3R-molybdenum(IV) selenide (R3m, No. 160), +2% [0001] uniaxial strain, lateral dimensions fixed
functional: DFT (LDA)
theoretical minimum direct band gap: 1.555 eV
measured: unstrained MoSe2 (P63/mmc): smallest direct gap = 1.57 eV (300 K, A exciton transition energy, exciton binding not added)